Simulation summary

compound  symmetry  system  theory  remark  result
clean (111) surface of rhodium  -  band of the skeletal bend at CH bonded to two C and Co (mixed with the antisymmetric Co-C stretch of CH bonded to two C and Co; 2 modes per cell) at the reacting site after the step CoCp(CO)2 → Co(C5H5)(CO)* + CO*, slab model with a cell area of 1.0 nm²  rev-vdW-DF2  such values missed their lab check in r2SCAN+rVV10; the product may have lower forms  intensity-weighted mean harmonic frequency 566 cm⁻¹
second intermediate along the pathway by which HBr breaks the In–Sb bond of In(OH)2(H2O)-SbH2 (a cluster representing InSb) in water  -  3 further explicit waters, etchant at 1 mol/L, its parts already together, a path on which the metal first binds the new group; at this point: with the bond whole and a new group other than water on the metal  ωB97M-V/SMD//B3LYP-D4  -  Wiberg bond index (WBI) for the In-Sb bond to the departing group 0.42; net atomic charge of the indium centre from intrinsic atomic orbitals 1.27 e; partial charge on the leaving antimony from intrinsic atomic orbital analysis 0.51 e; Wiberg bond index of the newly formed In–Br bond 0.65
amorphous In-Ga oxide (In:Ga = 1:5)  -  O atom (bonded to 2 In and 1 Ga at 1.90 to 2.26 Å), defect-free, quenched sample 6  HSE06 on r²SCAN geometries  such values missed their lab check; a learned potential made the glass  ¹⁷O quadrupolar coupling constant C_Q 5.20 MHz
amorphous oxide with a metal composition of In:Ga:Zn = 2:1:2  -  In atom (bonded to 5 O; 2.59 Å from the defect) at interstitial H (charge -1; as a hydroxyl; nearest metals In at 2.6 Å, In at 2.6 Å, Zn at 2.8 Å, In at 2.9 Å and Zn at 3.1 Å)  r2SCAN meta-GGA  not checked against measurements; a learned potential made the glass; it may ionize in a larger cell; metals trap two of the electrons, and in HSE06 such forms are almost never as stable as charge +1; without the cell's charged background, about 0.2 eV higher per unit of positive charge; with the core hole its sign may differ  initial-state contribution to the In 1s binding energy shift from the average over In atoms in the defect-free film -0.09 eV; In 1s binding energy shift without final-state effects, relative to the same atom in the absence of the defect 0.12 eV
vacuum-separated Hf0.5Zr0.5O2 (-111) slab containing 6 cation layers and constructed from the monoclinic structure (space group P21/c)  -  Hf and Zr in alternate planes, with 2 H2O taken up on each face, doped with 2 La for Hf and 1 O vacancy per 44 Å² cell, dopants in the middle layers  r²SCAN on r²SCAN+rVV10 geometries  not checked against measurements  energy of solution of lanthanum from hexagonal La2O3, forming monoclinic HfO2 0.994 eV per La
quartz (silica)  P3221  As_Si-Zr_Si associate, total spin moment of 0 μB in the +1 charge state and 1 μB in the 0 charge state  HSE06 hybrid DFT  one charge is never the lowest (negative U)  (+/0) level relative to the valence band maximum 4.35 eV; (+/0) level's depth below the conduction band minimum 3.48 eV
amorphous oxide of Ga and Zn in the atomic ratio 1:1  -  Ga atom (bonded to 4 O; 3.66 Å from the defect) at an O vacancy holding two H (charge +2; as one H on metal and a hydroxyl; the missing O was bonded to 2 Ga and 1 Zn; nearest metals Ga at 1.7 Å, Ga at 1.9 Å, Zn at 2.3 Å, Zn at 2.7 Å and Ga at 3.4 Å)  LAK on r²SCAN geometries  such values missed their lab check; a learned potential made the glass  quadrupole interaction constant C_Q of the ⁷¹Ga nucleus 5.0 MHz
amorphous InGaZnO4 quenched at 270 K/ps  -  In atom (bonded to 5 O; to 4 O without the defect; 3.96 Å from the defect) at an O vacancy with one H 4.6 Å away (charge +1; as H on metal; the missing O was bonded to 1 In and 3 Zn; the metals nearest to the vacant site are Zn at 1.9 Å, Zn at 2.3 Å, In at 2.6 Å, Zn at 2.9 Å and Ga at 3.2 Å)  r2SCAN meta-GGA  not checked against measurements; a learned potential made the glass; includes a lasting rearrangement of the glass; without the cell's charged background, about 0.2 eV higher per unit of positive charge; with the core hole its sign may differ  initial-state contribution to the In 1s binding energy shift from the average over In atoms in the defect-free film 0.35 eV; In 1s binding energy shift without final-state effects, relative to the same atom in the absence of the defect 0.14 eV
bare alpha-Al2O3 (0001)  -  surface O atom (bonded to 3 Al, and to S of the adsorbate; 0.1 Å below the adsorbate-free surface's top heavy atom) beside reacted SF4 (split into F3S (on O) and F (on Al)), adsorbed at an areal density of 0.73/nm²  r²SCAN+rVV10  other products may be lower  d_min(O–Al) 1.79 angstrom; largest bonded O–Al distance 1.98 angstrom; surface–adsorbate O–S bond length 2.10 angstrom
baddeleyite-type hafnia  -  Mg_Hf-Ti_Hf associate, most stable configuration of each charge state  DD-r²SCAN  not checked against measurements  defect relaxation volume for q = 0 -5.2 Å^3; dE_f/dε for biaxial strain in the (001) plane, tension positive, q = 0 153 meV/%; strain derivative of the defect formation energy under uniaxial tension along [100], charge state 0 24 meV/%
a single Fe adatom at an A step (with a square microfacet) of Pt(111)  -  -  transition-state theory on PBEsol  the same calculation in r2SCAN+rVV10 missed its lab check on barriers  terrace site-to-site jump frequency per path at 25 °C 6.9e+08 s⁻¹; terrace site-to-site jump frequency per path at 100 °C 3.8e+09 s⁻¹; terrace site-to-site jump frequency per path at 250 °C 2.7e+10 s⁻¹; terrace site-to-site jump frequency per path at 400 °C 7.8e+10 s⁻¹
zinc-blende Si0.5Ge0.5  -  Ag_Si defect, an ordered alloy, charge 0, spin 1/2, about Cs symmetry, nucleus: Si with 4 Ge at 2.36 to 2.40 Å, 4.78 Å from the atom with the most spin  HSE06 hybrid DFT  not the lowest state that a search found; not HSE06's ground state; may be spin-contaminated; sensitive to the k-mesh; rough, as it's sensitive to the k-mesh; the isotropic part lacks core polarization  isotropic HFCC of ²⁹Si 15.4 MHz; ²⁹Si anisotropic hyperfine parameter b (with A∥ = a + 2b) 3.06 MHz
Co(tmeda)(CH3)Cl adsorbed on Co(0001)  -  tmeda: tetramethylethylenediamine  rev-vdW-DF2  some starts fell apart, so it may be short-lived  shortest interfacial C–Co bond, adsorbate C to surface Co 2.19 angstrom
amorphous oxide of In and Zn in the atomic ratio 2:1  -  O atom (bonded to 3 In and 1 Zn at 2.04 to 2.41 Å), defect-free quenched configuration #4  HSE06 on r²SCAN geometries  such values missed their lab check; a learned potential made the glass  ¹⁷O quadrupolar coupling constant C_Q 4.63 MHz
rhombohedral perovskite LAO  -  V_La-H_i associate, charge -2, C2 symmetry, local vibrational mode: the 2nd highest of 2, a bend or wag of H across its bond to O  HSE06 at r²SCAN's lattice  -  ν_harm 931 cm⁻¹
the aqueous equilibrium [Cu(CN)2(H2O)2]⁻ + CN⁻ ⇌ [Cu(CN)3]²⁻ + 2 H2O  -  ligand, in any protonation state: cyanide  r²SCAN-D4/SMD//B3LYP-D4 with 12 explicit outer waters  the same calculation in ωB97M-V/SMD missed its lab check; the method's mean absolute error on like measurements is 2.9 log units  log10 of the association constant at 25 °C 5.7
amorphous oxide with a metal composition of In:Ga:Zn = 1:4:1  -  Ga atom (bonded to 5 O; 3.53 Å from the defect) at an O vacancy (charge 0; the missing O was bonded to 1 In, 1 Ga and 1 Zn; nearest metals Ga at 1.5 Å, In at 1.8 Å, Zn at 2.5 Å, Ga at 3.3 Å and Ga at 3.5 Å)  r2SCAN meta-GGA  such values missed their lab check; a learned potential made the glass  quadrupole interaction constant C_Q of the ⁷¹Ga nucleus -15.1 MHz; η_Q 0.18
acetylacetone (enol) adsorbed on hydroxylated monoclinic ZrO2(-111), with 2.3 terminal OH, 2.3 bridging OH and 2.3 H2O per nm²  -  coverage 0.75 per nm², reacted: split into C5H7O2 (on Zr) and H (on O), 1 O-H bond opened  HSE06-D3//r²SCAN+rVV10  not checked against measurements; other products may be lower  reactive chemisorption energy, gas-phase reference (negative = exothermic) -1.59 eV
amorphous oxide with a metal composition of In:Ga:Zn = 1:3:2  -  Ga atom (bonded to 4 O; 3.22 Å from the defect) at an O vacancy holding two H (charge 0; as two H on metals; the missing O was bonded to 1 Ga and 3 Zn; nearest metals Zn at 1.7 Å, Zn at 2.0 Å, Ga at 2.3 Å, Zn at 2.9 Å and Ga at 3.2 Å)  r2SCAN meta-GGA  such values missed their lab check; a learned potential made the glass  quadrupole interaction constant C_Q of the ⁷¹Ga nucleus -19.4 MHz; η_Q 0.44
(V_O + 2F) defect near the interface of orthorhombic Hf0.5Zr0.5O2(100) on an amorphous Al2O3 layer  -  0.0 Å into the a-Al2O3 from interface 1  HISS  one site in one model; the glass itself may hold the carrier; the same calculation in HSE06 missed its lab check  (0/-2) charge transition level above the VBM of orthorhombic Hf0.5Zr0.5O2 6.20 eV
rutile tin dioxide  -  S_i defect, at the global minimum of its migration energy profile  GGA-PBEsol  a rival form or path lies close; not checked against measurements  lowest principal value of the defect elastic dipole, q = +2, Fermi energy at the valence-band maximum (expansion positive) 15.0 eV; median eigenvalue of P_ij for q = +2 and E_F = E_v (positive = lattice expansion) 19.8 eV; maximum principal elastic dipole, charge +2, E_F − E_VBM = 0 (positive for expansion) 25.2 eV
bare Pd(111)  -  C atom (bonded to 3 H and N; one of 6 alike) of intact adsorbed HfCp(NMe2)3, coverage 0.95 per nm²  RPBE ΔSCF on r²SCAN+rVV10 geometries  its lab check passed, but had no case like this  C 1s BE (vs. E_F, one-point calibration to experiment) 285.30 eV
zirconium disilicide  Cmcm  La solute, rich limits from the elemental reference phases or the onset of spontaneous vacancy formation, neglecting secondary compound phases  PBEsol on r²SCAN geometries  the same calculation in r2SCAN missed its lab check  Zr-rich equilibrium activation enthalpy of diffusion via V_Si, with its most stable site as the zero of energy 0.14 eV; equilibrium E_a for Si-vacancy-assisted diffusion from the ground-state site, Si-rich 4.70 eV
gallium nitride  -  P_N-F_i associate, total spin moment of 1 μB in the 0 charge state and 0 μB in the -1 charge state  DD-r²SCAN  one charge is never the lowest (negative U); such values missed their lab check  photon energy of vertical emission on electron capture at charge 0, if radiative 1.31 eV; vertical excitation energy from the defect level to the CBM, initial charge state -1 3.01 eV; vertical luminescence energy for valence-band hole capture, initial defect charge -1 0.68 eV; vertical valence-band-to-defect transition energy, initial charge 0 2.38 eV